Pb(IO3)2 (Pbcn): calculated and measured properties

Density: measured: 6.5 g/cm³ (orthorhombic, 298 K) | calculated: r2SCAN+rVV10 6.68 g/cm³